Calculations on the reaction [C9H16N2]* + Ru(tmm)(CO)3 → [C9H16N2]Ru(tmm)(CO)2* + CO (Ru(tmm)(CO)3 = tricarbonyl(trimethylenemethane)ruthenium) at a full inhibitor layer of 1,3-diisopropylimidazol-2-ylidene (bound by IiPr → IiPr*; 1.3 per nm²) on bare Cu(111) (1.48 nm² cell) with optB88-vdW//r2SCAN+rVV10 (remark: not checked against measurements; from a constrained structure, not a true saddle) yield a transition-state energy (relative to the separated reactants) of 3.18 eV and an activation barrier (from the adsorbed state) of 3.82 eV.

With transition-state theory on rev-vdW-DF2//r2SCAN+rVV10, we obtain for MoO2Cl2 adsorbed on a full inhibitor layer of 1-octanethiol (bound by OctSH → C8H17S* + ½ H2; 5.9 per nm²), less one molecule per cell, on clean Mo(110) (1.54 nm² cell, gas at 10 Pa) (remark: not checked against measurements; it binds more strongly between the inhibitors; the adsorbed precursor has a lower state, perhaps behind a barrier; the reference layer relaxed to a lower form; with estimated vibrations) a log10 of the equilibrium fractional coverage by the intact molecule, ignoring reactions (400 °C) of -8.8.

Calculations on the reaction MoO2Cl2 → MoOCl2* + O* at a full inhibitor layer of butanethiol (bound by BuSH → C4H9S* + ½ H2; 6.1 per nm²) on clean W(110) (1.48 nm² cell) with rev-vdW-DF2//r2SCAN+rVV10 (remark: not checked against measurements; the inhibitors move aside, over an unknown barrier; the top may be a constrained point on the way into the layer) yield a transition-state energy (relative to the separated reactants) of 2.35 eV and a shift of the transition-state energy by the inhibitor (inhibited less uninhibited surface, each at its best site) of 6.73 eV.

With optB88-vdW//r2SCAN+rVV10, we obtain for the reaction Hf(NMe2)4 → HfC8H24N4(H)* (in which the surface's O-H bond parts, with what it took from the surface in brackets; Hf(NMe2)4 = tetrakis(dimethylamido)hafnium) at a full inhibitor layer of 1,2-ethanedithiol (bound by ethanedithiol + OH* → C2H5S2* + H2O; 3.3 per nm²), less one molecule per cell, on amorphous HfO2 with 6.7 OH per nm² (1.19 nm² cell) (remark: not checked against measurements; from a constrained structure, not a true saddle; one patch of a glass that a learned potential made) a transition-state energy (relative to the separated reactants) of -1.47 eV.